First-principles data

Task: estimate the r2SCAN result for CeMgPd2As2 (P-3m1).
Answer: V/N 18.8 Å³/atom

Q: What does r2SCAN give for ZrTa2 (Fd-3m)?
A: The total magnetic moment per atom is 0.31 μ_B/atom.

Task: estimate the r2SCAN result for VSbO4 (Pnna).
Answer: mean atoms-in-molecules (AIM) charge on V 2.32 e, mean atoms-in-molecules (AIM) charge on Sb 2.05 e and mean atoms-in-molecules (AIM) charge on O -1.09 e

Q: What does r2SCAN give for La2RuB10 (Pbam)?
A: The imaginary part of the dielectric constant due to interband transitions at 3 eV is 11 and the imaginary part of the dielectric constant due to interband transitions at 5 eV is 7.9.

Q: What does r2SCAN give for YSc2O4 (Cmcm)?
A: The stiffness matrix element C44 is 101 GPa, the stiffness matrix element C55 is 86.1 GPa and the stiffness matrix element C66 is 124 GPa.

Q: What does r2SCAN give for TiRh4Zn2In (P4/mmm)?
A: The color coordinate L* is 79, the CIE a* is 0.00, the CIELAB yellow-blue coordinate b* is -1 and the C* value in CIELAB color space is 1.

Task: estimate the r2SCAN+rVV10 result for Na3Sc2PaTe6 (C2/m).
Answer: electron occupation of the 3d subshell per scandium atom 1.7, Sc 3d-band center vs. E_F (occupied states) -3.12 eV, electron occupation of the 6d subshell per protactinium atom 2.6, electron occupation of the 5f subshell per protactinium atom 1.9, Pa 5f-band center vs. E_F (occupied states) -1.16 eV and electron occupation of the 5s subshell per tellurium atom 1.7

Task: estimate the r2SCAN result for La3Ru2Au (P4/mmm).
Answer: optical reflectivity R at 450 nm 56 %, optical reflectivity R at 550 nm 55 %, optical reflectivity R at 633 nm 54 % and optical reflectivity R at 650 nm 55 %

Task: estimate the HSE06 result for Na2SrInF8 (Pmmm).
Answer: computed E_g (one spin channel) 6.80 eV

Task: estimate the HSE06 result for CaMgS2 (Cmcm).
Answer: computed minimum direct energy gap 4.07 eV and computed E_gap with SO coupling 4.00 eV

Task: estimate the r2SCAN result for Ti3Ni4Bi4 (I-42m).
Answer: shear modulus G 55.0 GPa, Young's modulus 141 GPa, Poisson's coefficient ν 0.28, ρ_calc 9.36 g/cm³, incompressibility K 109 GPa and A_U 0.00

Task: estimate the r2SCAN result for Nd3Ni6Ga2 (Im-3m).
Answer: E_form -0.43 eV per atom

Q: What does r2SCAN give for Mg6GaSn5 (P2/m)?
A: The stiffness matrix element C44 is 7.0 GPa, the stiffness matrix element C55 is 23.5 GPa, the stiffness matrix element C66 is 7.9 GPa, the stiffness matrix element C15 is 8.7 GPa, the stiffness matrix element C25 is -4.2 GPa and the stiffness matrix element C35 is 1.7 GPa.

Q: What does r2SCAN give for Sc3IrAl3Ge2 (P-62m)?
A: The electron occupation of the 3d subshell per scandium atom is 1.9, the Sc 3d-band center vs. E_F (occupied states) is -2.50 eV, the electron occupation of the 5d subshell per iridium atom is 8.1, the Ir 5d-band center vs. E_F (occupied states) is -3.56 eV, the electron occupation of the 3p subshell per aluminum atom is 2.3 and the Al 3p-band center vs. E_F (occupied states) is -4.22 eV.

Q: What does r2SCAN give for Mg8Pt2Ge (Immm)?
A: The C_abs/V of a small sphere in water (400–700 nm) is 16 μm²/μm³ and the C_abs/V of a small sphere in water (700–1350 nm) is 5.2 μm²/μm³.

Task: estimate the r2SCAN result for Pd2O3 (Cmmm).
Answer: unscreened Drude plasma frequency ħω_p 2.01 eV, minimum Drude plasma frequency over polarization directions 1.46 eV, energy of the lowest-lying plasmon 6.45 eV, solar absorptivity of the opaque material 55 %, visible light transmittance of a 10 nm film 32 % and hyperbolic spectral bandwidth Δ(ħω) 0.00 eV

Q: What does r2SCAN+U give for Mn8O13F3 (P1)?
A: The electron occupation of the 3d subshell per manganese atom is 4.8, the Mn 3d-band center vs. E_F (occupied states) is -4.52 eV, the electron occupation of the 2p subshell per oxygen atom is 4.9, the O 2p-band center vs. E_F (occupied states) is -3.74 eV, the electron occupation of the 2p subshell per fluorine atom is 5.6 and the F 2p-band center vs. E_F (occupied states) is -5.84 eV.

Q: What does r2SCAN+rVV10 give for GdCl2 (R3m)?
A: The on-site magnetic moment m_Gd is 7.30 μ_B.

Q: What does r2SCAN give for CuAu2Zn (P4/mmm)?
A: The unscreened plasma frequency is 8.96 eV, the root mean square (RMS) electron velocity on the Fermi surface is 13.2 ×10⁵ m/s, the ρ·λ is 8.19 ×10⁻¹⁶ Ω m², the smallest principal plasma frequency is 8.92 eV, the largest principal plasma frequency is 9.05 eV and the product of resistivity and electron mean free path along the most favourable axis is 8.14 ×10⁻¹⁶ Ω m².

Task: estimate the r2SCAN result for K2EuSi4O10 (P-1).
Answer: E_form -2.93 eV per atom

Task: estimate the r2SCAN+rVV10 result for InSn2Te3 (Immm).
Answer: λ at the reflectance dip 460 nm and reflectivity at the dip 61 %

Q: What does r2SCAN give for MnRhAl2 (P4/mmm)?
A: The B_0 is 131 GPa.

Q: What does r2SCAN give for LaFeGeH (P4/nmm)?
A: The V/N is 17.1 Å³/atom.

Q: What does r2SCAN give for FeSi2 (C2/m)?
A: The C_abs/V of a small sphere in water (400–700 nm) is 4.6 μm²/μm³ and the C_abs/V of a small sphere in water (700–1350 nm) is 0.92 μm²/μm³.